[r2SCAN] Hf2TaNbTi4O16 (Imm2) (remark: doubtful: it includes the strain energy of another functional's geometry): formation energy referenced to the Cmm2 phases of HfNbTi2O8 and HfTaTi2O8 = -4.900 meV atom⁻¹